Calculated properties

[r2SCAN meta-GGA] zinc-blende SiGe, nearest-neighbor C(Si)–H(i) pair, ordered-alloy cell, spin magnetization 1 μB with defect charge 0 and 0 μB with defect charge -1, defect charge -1 taken in a metastable atomic arrangement (remark: the same atoms are lower as another defect; such energies were too low in their lab check): Franck-Condon photoionization energy for electron release from charge -1 = 0.28 eV, E_em for hole capture at q = -1 (vertical, if radiative) = 0.49 eV
[rev-vdW-DF2 on r2SCAN+rVV10 geometries] GeSe2 glass, reaction Ge-Se + HBr → Ge-Br + H-Se of one molecule with one Ge-Se bond, single 2.39 Å bond picked for low TS energy, attacked Ge 4-fold coordinated by Se, leaving Se 2-fold coordinated by Ge, bond angle at that Se 103° (remark: barely checked against measurements; a learned potential made the glass; probably about 0.2 eV too low, to judge by coupled cluster on molecules; the highest of 3 saddles; a higher saddle may lie on the way; counted from a lower form of the glass): relative TS energy ΔE_TS (w.r.t. the gas-phase reactant and guest-free glass) = 0.05 eV
[DD-RSH-CAM] TiZrPb2O6 (space group R3m, no. 160), Nb(Pb) center, Wyckoff 3a site, 9-fold coordinated by O, mean neighbour distance 2.77 Å (remark: a lower state may be missing; less sure for a partly filled d or f shell): (3+/2+) charge transition level above the VBM = 2.56 eV, (3+/2+) charge transition level below the CBM = 1.86 eV
[r2SCAN meta-GGA] TaB2 (space group P6/mmm, no. 191), interstitial O diffusion, rate-limiting transition state for 3D diffusion, O with 2 B and 3 Ta neighbors (remark: the real crystal is probably full of vacancies, unlike this ideal one): QTAIM atomic charge q(O) = -1.30 e, oxygen atomic volume V from Bader partitioning = 7.5 Å^3
[harmonic transition-state theory on RPBE//rev-vdW-DF2] Co(CO)3(NO)* → Co(CO)3* + NO* on the Al/Co-terminated CoAl(110) surface with 14.3 preadsorbed Al atoms/nm², A = 0.91 nm² (remark: the surface itself rearranges; only an estimate, as no saddle converged; may be too fast, as any rise to the separated fragments isn't counted): log10 of the reactive sticking coefficient at 300 °C = 0.0
[r2SCAN+rVV10//rev-vdW-DF2] the reaction Ni(iPr-dad)2* → Ni(CH3CH(CH3)NCHCHNC(CH3)CH3)(iPr-dad)* + H* on Ni/Si-terminated NiSi(111) precovered with 2.6 H per nm², 1.54 nm² cell, iPr-dad: 1,4-diisopropyl-1,4-diazabutadiene (remark: the same calculation in rev-vdW-DF2 missed its lab check on clean surfaces' barriers; it binds differently on the clean surface): ΔΔE_TS (covered − clean, each vs. gas phase) = 0.53 eV
[r2SCAN meta-GGA] amorphous oxide with a metal composition of In:Ga:Zn = 1:3:2, O atom (neighbours Ga at 1.93 Å (which has 3 O), Ga at 1.97 Å (4 O), Zn at 2.10 Å (5 O), In at 2.27 Å (5 O); 2.87 Å from the defect) at an O vacancy (charge 0; the missing O was bonded to 2 Ga and 1 Zn; nearest metals Ga at 1.5 Å, Ga at 1.5 Å, Zn at 2.0 Å, Ga at 2.9 Å and Zn at 3.5 Å) (remark: not checked against measurements; a learned potential made the glass; with the core hole its sign may differ): initial-state oxygen 1s core-electron binding energy minus its mean value in the film without defects = 0.56 eV, ΔE_B(O 1s, initial state) with respect to the same site in the defect-free cell = -0.17 eV
[r2SCAN on HSE06 geometries] diamond cubic Si (space group Fd-3m), Bi on Si's site next to a vacancy of Si, charge +1, spin 1, about Cs symmetry (remark: the ground state is unsure): sum of Bi atomic spin populations = 0.02 electrons, sum of Si atomic spin populations = 1.98 electrons